DFT results

compound; system; theory; remark; result
amorphous SiO2 with a methylated surface, used as a model of SiOCH, having 2.8 Si-CH3 and 1.4 OH per square nanometer; dichlorodimethylsilane adsorbed, slab cell with a surface area of 1.45 nm²; r²SCAN+rVV10; "one patch of a glass that a learned potential made; the slab may have a lower form"; "shift in the slab cell's dipole moment caused by adsorption (positive end towards vacuum counted as positive) -0.22 e Å; zero-point energy (ZPE) contribution to the adsorption energy 0.02 eV; harmonic adsorption entropy at 250 °C and 1 bar -159 J/(mol K)"
a-Al2O3 with an OH site density of 7.2 sites/nm²; (2,4-dimethylpentadienyl)(ethylcyclopentadienyl)ruthenium adsorbed, slab cell with a surface area of 1.11 nm²; r²SCAN+rVV10; "one patch of a glass that a learned potential made; the slab has a lower form"; "shift in the slab cell's dipole moment caused by adsorption (positive end towards vacuum counted as positive) 0.30 e Å; zero-point energy (ZPE) contribution to the adsorption energy 0.04 eV; harmonic adsorption entropy at 250 °C and 1 bar -198 J/(mol K)"
bare W(110); butyltrihydroxysilane adsorbed, 1.13 nm² cell; r²SCAN+rVV10; the adsorbed molecule has a nearly broken bond; "shift in the slab cell's dipole moment caused by adsorption (positive end towards vacuum counted as positive) 0.68 e Å; Δφ on adsorption -1.10 eV; zero-point energy (ZPE) contribution to the adsorption energy 0.02 eV; harmonic adsorption entropy at 250 °C and 1 bar -244 J/(mol K)"
amorphous Si3N4 with 4.3 NH2 and 4.3 NH per nm²; WCl5 adsorbed, 1.16 nm² cell; r²SCAN+rVV10; "includes a surface proton's move; one patch of a glass that a learned potential made; the slab has a lower form"; "shift in the slab cell's dipole moment caused by adsorption (positive end towards vacuum counted as positive) -1.19 e Å; zero-point energy (ZPE) contribution to the adsorption energy 0.05 eV; harmonic adsorption entropy at 250 °C and 1 bar -211 J/(mol K)"
amorphous MoO3 with 4.1 × 10¹⁴ OH/cm² (model of Mo native oxide); tetrakis(tert-butoxo)hafnium adsorbed, slab cell with a surface area of 1.46 nm²; r²SCAN+rVV10; one patch of a glass that a learned potential made; "shift in the slab cell's dipole moment caused by adsorption (positive end towards vacuum counted as positive) 1.16 e Å; zero-point energy (ZPE) contribution to the adsorption energy 0.08 eV; harmonic adsorption entropy at 250 °C and 1 bar -292 J/(mol K)"
pristine (100) surface of TiN; methoxytrimethylsilane adsorbed, slab cell with a surface area of 1.16 nm²; r²SCAN+rVV10; -; "shift in the slab cell's dipole moment caused by adsorption (positive end towards vacuum counted as positive) 0.43 e Å; Δφ on adsorption -0.69 eV; zero-point energy (ZPE) contribution to the adsorption energy 0.04 eV; harmonic adsorption entropy at 250 °C and 1 bar -199 J/(mol K)"
Si(100)-(2×1), with one H on each dimer atom; SiH4 adsorbed, 1.18 nm² cell; r²SCAN+rVV10; -; "shift in the slab cell's dipole moment caused by adsorption (positive end towards vacuum counted as positive) 0.00 e Å; zero-point energy (ZPE) contribution to the adsorption energy 0.04 eV; harmonic adsorption entropy at 250 °C and 1 bar -104 J/(mol K)"
amorphous WO3 with 4.1 OH per nm² (a model of tungsten's native oxide), carrying the product of O-H* + MoO2Cl2 → O-MoO2Cl* + HCl; H2 adsorbed, slab cell with a surface area of 1.46 nm²; r²SCAN+rVV10; "one patch of a glass that a learned potential made; the precursor's own reaction is doubtful"; "shift in the slab cell's dipole moment caused by adsorption (positive end towards vacuum counted as positive) 0.01 e Å; zero-point energy (ZPE) contribution to the adsorption energy 0.03 eV; harmonic adsorption entropy at 250 °C and 1 bar -54 J/(mol K)"
bare Cu(111); ethanol adsorbed, 0.88 nm² cell; r²SCAN+rVV10; -; "shift in the slab cell's dipole moment caused by adsorption (positive end towards vacuum counted as positive) 0.44 e Å; Δφ on adsorption -0.90 eV; zero-point energy (ZPE) contribution to the adsorption energy 0.01 eV; harmonic adsorption entropy at 250 °C and 1 bar -145 J/(mol K)"
a-HfO2 with an OH site density of 6.7 sites/nm²; MoO2Cl2 adsorbed, slab cell with a surface area of 1.19 nm²; r²SCAN+rVV10; one patch of a glass that a learned potential made; "shift in the slab cell's dipole moment caused by adsorption (positive end towards vacuum counted as positive) -0.54 e Å; zero-point energy (ZPE) contribution to the adsorption energy 0.04 eV; harmonic adsorption entropy at 250 °C and 1 bar -198 J/(mol K)"
clean Mo(110) surface; butanoic acid adsorbed, slab cell with a surface area of 1.12 nm²; r²SCAN+rVV10; -; "shift in the slab cell's dipole moment caused by adsorption (positive end towards vacuum counted as positive) 0.45 e Å; Δφ on adsorption -0.76 eV; zero-point energy (ZPE) contribution to the adsorption energy -0.05 eV; harmonic adsorption entropy at 250 °C and 1 bar -197 J/(mol K)"
Ru(0001), with a quarter layer of O in hcp hollows (2×2); bis(cyclopentadienyl)ruthenium adsorbed, 1.01 nm² cell; r²SCAN+rVV10; -; "shift in the slab cell's dipole moment caused by adsorption (positive end towards vacuum counted as positive) 0.66 e Å; Δφ on adsorption -1.18 eV; zero-point energy (ZPE) contribution to the adsorption energy -0.03 eV; harmonic adsorption entropy at 250 °C and 1 bar -167 J/(mol K)"